First-principles data

Nb in Im-3m was studied in r2SCAN+rVV10, where its cohesive energy equals 6.76 eV/atom. Experimentally, Nb (Im-3m) has a cohesive energy of 7.57 eV per atom (tabulated as surface binding energy, taken equal to cohesive energy).
Within rev-vdW-DF2, cubic Fe in Im3̄m is found to have a cohesive energy of 5.03 eV/atom. In experiments on it, the cohesive energy is 4.2 eV per atom (bcc).